DFT results

According to DFT-r2SCAN, Ba1 Bi1 O6 Pt1 (space group P312, #149) has an rms displacement of O along c at 298 K of 0.116 Å and a r.m.s. amplitude of thermal vibration of O transverse to the c-axis at T = 298 K of 0.112 Å.